crystal	system	functional	theoretical VBM–CBM gap [eV]	expt.
cubic Ag2O(111) surface	8.1 Å thin film	HSE06	1.53	bulk Ag2O (Pn-3m): band gap = 1.2 eV (approximate value)